Compound	Symmetry	Method	Remark	Result
SrRh2O4	Pnma	r2SCAN meta-GGA	-	calculated energy band gap 0.96 eV
Mg$_{2}$GeSiAs$_{4}$	I$\bar{4}$, #82	r2SCAN meta-GGA	-	electronic dielectric permittivity ε$_{el}$ (r2SCAN meta-GGA) 9.36
V2MoRu	Fm-3m	r2SCAN, from the Fermi surface	-	mean plasma frequency 3.91 eV
Co$_{2}$(CO$_{3}$)(OH)$_{2}$	P2$_{1}$/c, #14	Boltzmann equation in r2SCAN+U	-	coherence fraction κ$_{C}$/κ$_{L}$ at 300 K (r2SCAN+U, BTE) 9.41 %; mean fractional linewidth ⟨Γ/ω⟩ at T = 300 K from the r2SCAN+U phonon Boltzmann equation 2.92 %
ScIn(BO3)2	R-3	G0W0@r2SCAN, with spin-orbit coupling where it matters, averaged at 300 K, over all directions	-	direction-averaged hole mass from G0W0 1.66 m_e
cinnabar-type mercury(II) selenide	-	DD-RSH-CAM with spin-orbit coupling	-	calculated DD-RSH-CAM direct–fundamental gap difference E$_{g}$,dir − E$_{g}$ 0.03 eV
Ba$_{2}$Sb(100) surface	I4/mmm, #139	r2SCAN+rVV10	-	WF 2.46 eV
HgZn$_{2}$Te$_{3}$	Cc, #9	HSE06 hybrid DFT	-	E$_{form}$ -0.50 eV atom⁻¹
ordered Mg$_{0.25}$Zn$_{0.75}$Te	I$\bar{4}$2m, #121	r2SCAN's harmonic phonons	-	fixed-lattice zero-point renormalisation (ZPR) of the bandgap using r2SCAN phonons -49 meV; electron–phonon band gap shift at 300 K from r2SCAN phonons, excluding thermal expansion -144 meV
cementite-type Pd$_{3}$P	-	r2SCAN, harmonic	-	min ω$_{opt}$(Γ) (r2SCAN, < 0 if imaginary) -9 cm^-1; largest vibrational wavenumber at the Brillouin-zone centre (r2SCAN, LO shift omitted) 407 cm^-1; r2SCAN minimum phonon frequency ω$_{min}$ over cell-doubling modes (< 0 if imaginary) 28 cm^-1; frequency of the most unstable phonon mode from r2SCAN (negative, or 0 if all modes are stable) -9 cm^-1; ω$_{max}$ (r2SCAN) 407 cm^-1
InLiO4Pb(121)	Imma, no. 74	r2SCAN meta-GGA	may be polar	surface energy 1.08 J/m²
CsDyBeTe$_{3}$	Cmcm, #63	r2SCAN+rVV10	-	mass density 5.51 g/cm3; formation energy with respect to competing phases 22 meV atom⁻¹